- HfTi₃Si₃Ge [Pm]: DFT (PBEsol) average distance from the Hf site to its 12 nearest neighbors 2.926 Å